Compound; Space group; Case; Theory; Remark; Result
aluminum; Fm-3m; interstitial fluorine atom (F_i); RPBE; not checked against measurements; formation energy relative to that of F's most stable site 0.28 eV
titanium trialuminide; I4/mmm; off-center substitutional F at the Al site, Al sublattice 4d, Strukturbericht D0_22; RPBE; not checked against measurements; "formation energy relative to that of F's most stable site (extreme Al-rich limit, where a native defect costs no energy) 2.17 eV; formation energy relative to that of F's most stable site (extreme Ti-rich limit, where a native defect costs no energy) 0.41 eV; formation energy relative to that of F's most stable site (chemical potentials midway between their two extremes) 0.98 eV"
titanium monosilicide; Pnma; interstitial fluorine atom (F_i); PBEsol; not checked against measurements; "formation energy relative to that of F's most stable site (extreme Ti-rich limit, where a native defect costs no energy) 2.69 eV; formation energy relative to that of F's most stable site (extreme Si-rich limit, where a native defect costs no energy) 0.64 eV; formation energy relative to that of F's most stable site (chemical potentials midway between their two extremes) 1.02 eV"
niobium; Im-3m; off-center substitutional F at the Nb site; r2SCAN; not checked against measurements; formation energy relative to that of F's most stable site 1.27 eV